At the PET-MAD-S 1.6 (machine-learned potential) level, MgSi3Sr [No. 119] shows a shear modulus (Hill average) of 11.95 GPa, a Young's modulus (Hill average) of 33.53 GPa, an elastic constant C11 of 85.71 GPa, an elastic constant C12 of 33.60 GPa, an elastic constant C13 of 51.52 GPa and an elastic constant C33 of 75.69 GPa.

At the PET-MAD-S 1.6 (machine-learned potential) level, AgAs2Ba2Li [No. 187] shows a shear modulus (Hill average) of 31.42 GPa, a Young's modulus (Hill average) of 75.87 GPa, an elastic constant C11 of 94.63 GPa, an elastic constant C12 of 22.45 GPa, an elastic constant C13 of 22.01 GPa and an elastic constant C33 of 70.28 GPa.

According to PET-MAD-S 1.6+D3(BJ) (machine-learned potential), Cd2InLiSe4 [No. 121] has a shear modulus (Hill average) of 15.00 GPa, a Young's modulus (Hill average) of 40.20 GPa, an elastic constant C11 of 52.51 GPa, an elastic constant C12 of 34.21 GPa, an elastic constant C13 of 37.06 GPa and an elastic constant C33 of 54.79 GPa.

At the PET-OMat-S (machine-learned potential) level, LiCd2Ti6C3 [Cm] shows a shear modulus (Hill average) of 49.37 GPa, a Young's modulus (Hill average) of 126.7 GPa, a highest zone-centre vibration of the computed cell of 671.1 cm⁻¹, an energy of mixing from LiTi2C and CdTi2C in the R3m structure of -33.22 meV/atom, a Poisson's ratio (Hill average) of 0.283 and a longitudinal speed of sound in a polycrystal of 5.651 km/s.

At the PET-OMat-S (machine-learned potential) level, HgMg6S6Se [No. 160] shows a shear modulus (Hill average) of 18.11 GPa, a Young's modulus (Hill average) of 48.69 GPa, an elastic constant C11 of 81.29 GPa, an elastic constant C12 of 39.96 GPa, an elastic constant C13 of 35.13 GPa and an elastic constant C33 of 86.62 GPa.

At the DFT-PBEsol level, CuGaHg2Te4 [No. 121] shows a shear modulus (Hill average) of 18.72 GPa, a Young's modulus (Hill average) of 49.74 GPa, an elastic constant C11 of 62.78 GPa, an elastic constant C12 of 40.28 GPa, an elastic constant C13 of 40.91 GPa and an elastic constant C33 of 65.10 GPa.

According to PET-OMat-S (machine-learned potential), Hg3SSeTe [No. 156] has a shear modulus (Hill average) of 13.05 GPa, a Young's modulus (Hill average) of 35.27 GPa, an elastic constant C11 of 61.32 GPa, an elastic constant C12 of 29.08 GPa, an elastic constant C13 of 26.58 GPa and an elastic constant C33 of 69.40 GPa.

At the PET-MAD-S 1.6 (machine-learned potential) level, LaPt4Zn [P-6m2] shows a shear modulus (Hill average) of 53.67 GPa, a Young's modulus (Hill average) of 145.3 GPa, an elastic constant C11 of 243.3 GPa, an elastic constant C12 of 120.6 GPa, an elastic constant C13 of 114.9 GPa and an elastic constant C33 of 312.8 GPa.

At the PET-OMAD-S (machine-learned potential) level, InLaS2 [No. 160] shows a shear modulus (Hill average) of 11.08 GPa, a Young's modulus (Hill average) of 30.49 GPa, an elastic constant C11 of 61.75 GPa, an elastic constant C12 of 43.45 GPa, an elastic constant C13 of 30.50 GPa and an elastic constant C33 of 46.33 GPa.

According to MACE-MPA-0 (machine-learned potential), AgBaBiSr [No. 216] has a shear modulus (Hill average) of 12.61 GPa, a Young's modulus (Hill average) of 32.33 GPa, an elastic constant C11 of 46.56 GPa, an elastic constant C12 of 13.76 GPa, an elastic constant C44 of 10.57 GPa and a Poisson's ratio (Hill average) of 0.282.

According to PET-OMAD-S (machine-learned potential), Ti2ZrC [P63/mmc] has a shear modulus (Hill average) of 49.83 GPa, a Young's modulus (Hill average) of 130.7 GPa, an elastic constant C11 of 232.5 GPa, an elastic constant C12 of 92.50 GPa, an elastic constant C13 of 59.44 GPa and an elastic constant C33 of 170.8 GPa.

According to PET-MAD-S 1.6 (machine-learned potential), C3HfTi2 [No. 164] has a shear modulus (Hill average) of 98.38 GPa, a Young's modulus (Hill average) of 248.0 GPa, an elastic constant C11 of 248.7 GPa, an elastic constant C12 of 153.5 GPa, an elastic constant C13 of 77.65 GPa and an elastic constant C33 of 452.9 GPa.